Simulation summary

| compound | symmetry | system | functional | remark | result | experiment |
|---|---|---|---|---|---|---|
| NiV2Te2O10 | P-1 | - | Boltzmann equation in the hybrid HSE06 | - | proportion of lattice thermal conductivity due to interband phonon tunnelling at 300 K (Boltzmann transport, HSE06) 14.46 %; avg. phonon linewidth/frequency (300 K, BTE, HSE06) 2.84 % | - |
| trirutile ferrous tantalate | - | - | Boltzmann equation in r2SCAN | without scattering by spins | κph anisotropy ratio (max/min, 300 K, r2SCAN-BTE) 1.14; lattice thermal conductivity along the least conductive direction at 300 K (BTE, r2SCAN) 5.25 W m⁻¹ K⁻¹; avg. lattice thermal conductivity (LTC) at 300 K with the r2SCAN meta-GGA 5.73 W m⁻¹ K⁻¹ | - |
| orthorhombic germanium(II) sulfide | Pnma | - | r2SCAN+rVV10 | - | BTE-calculated LTC along the a axis at 300 K using r2SCAN 1.90 W m⁻¹ K⁻¹; b-axis κl at T = 300 K obtained by solving the BTE with the r²SCAN functional 11.03 W m⁻¹ K⁻¹; c-axis κ_lat at 300 K from first-principles Boltzmann transport (r²SCAN) 4.26 W m⁻¹ K⁻¹; phonon mean free path at 50% cumulative lattice thermal conductivity at 300 K (BTE, r2SCAN) 24.4 nm; mean κ_lat at 300 K with no phonon–isotope scattering (r2SCAN phonon BTE) 6.04 W m⁻¹ K⁻¹; r2SCAN BTE 4ph share of heat-carrying phonon scattering at T = 300 K 8.3 % | thermal conductivity = 2 W/(m K) (single crystal, 298 K, approximate) |
| Ti2NbPd | P4/mmm | - | r2SCAN+rVV10 | - | crystallographic density Dx 7.55 g cm⁻³; formation energy with respect to competing phases 16 meV per atom; cohesive energy (E_coh) 5.59 eV atom⁻¹; density of states at the Fermi energy 0.77 per eV per atom | - |
| Hf2Zr2C3O | R-3m | - | r2SCAN | - | bulk modulus 225 GPa | - |
| orthorhombic lanthanum chromium oxide | - | - | r2SCAN+U | - | max. atomic moment 2.37 Bohr magnetons; μ0M 0.00 T; lowest energy among non-FM spin configurations, referenced to FM -63 meV per magnetic atom | ordered moment = 2.8 μB (perovskite, for Cr) |
| Ag3Hg2In3Te8 | P-4 | - | r2SCAN+rVV10 | - | crystallographic density Dx 6.43 g cm⁻³; formation energy with respect to competing phases 3 meV per atom; cohesive energy (E_coh) 2.72 eV atom⁻¹ | - |
| Na2MgTl | P63/mmc | - | r2SCAN | - | magnetic moment per atom 0.10 μB/atom | - |
| Ta4NiAl | P4/mcc | (102) surface, no spin | r2SCAN | - | workfunction 4.10 eV | - |
| ordered HgTe0.8S0.2 | P3m1 | - | r2SCAN+rVV10 | - | bulk modulus 44 GPa | - |
| B2 FeCo | - | - | r2SCAN | - | max. atomic moment 3.09 Bohr magnetons; μ0M 2.46 T; modulus of the electron spin polarization P(EF) 18 %; lowest energy among non-FM spin configurations, referenced to FM 339 meV per magnetic atom | ordered moment = 2.9 μB (for Fe), saturation magnetisation = 2.433 T (wairauite) |
| cadmium(II) telluride | - | temperature: 300 | HSE06 | - | largest eigenvalue of the κl tensor at 300 K (HSE06 + BTE) 6.80 W m⁻¹ K⁻¹; mean lattice contribution to the thermal conductivity at 300 K with all elements monoisotopic (Boltzmann equation, HSE06) 6.93 W m⁻¹ K⁻¹; Γ_4ph/Γ_total of heat-carrying modes (300 K, BTE, HSE06) 23.9 %; κ-weighted median phonon MFP (HSE06, BTE, 300 K) 178.6 nm; κ_lat (a axis, 300 K, HSE06 BTE) 6.80 W m⁻¹ K⁻¹; HSE06-BTE κl ∥ b at 300 K 6.80 W m⁻¹ K⁻¹ | thermal conductivity = 0.0628 W/(cm K) (zincblende, approximate) |